According to r2SCAN+SOC, InPt2 (space group P6_3/mmc) (at 15 gigapascals) has a V/N of 16 Å³/atom.

At the DFT-r2SCAN level, VP4 (space group C2/c) (ε_biax = +0.5% in the (100) plane) shows a V/N of 16 Å³/atom.

At the r2SCAN+rVV10 level, Au7Nb6 (space group R-3m) shows a V/N of 18 Å³/atom.

According to GFN1-xTB (tight binding), WMoSSe3 (space group P21/m) (at 1 GPa) (remark: doubtful: it relaxed to a cell whose proportions differ from the given one's by over 8%) has a V/N of 18 Å³/atom.

At the DFT-PBEsol level, Cr6V7 (space group R-3m) (ε_biax = +4.5% in the (0001) plane) shows a V/N of 13 Å³/atom.

At the rev-vdW-DF2 level, Ag4TeF2 (space group I4/mmm) shows a V/N of 24 Å³/atom.

According to DFT-HSE06, Cu3Na2RbP2 (space group R-3m) has a V/N of 21 Å³/atom.

According to DFT-HSE06, Ga2CuPS2 (space group I-4m2) (uniaxial strain ∥ [001]: +1.5%) has a V/N of 20 Å³/atom.

According to DFT-r2SCAN, Al6RuCo5 (space group Cmmm) has a V/N of 12 Å³/atom.

According to MACE-MPA-0 (machine-learned potential), Ti2TaPb3O9 (space group P-3m1) has a V/N of 13 Å³/atom.

At the DFT (LDA) level, SnHgCu2Te4 (space group I-4) shows a V/N of 29 Å³/atom.

At the DFT-PBEsol level, ordered Al0.25Ga0.75Sb0.5As0.5 (space group R3m) shows a V/N of 26 Å³/atom.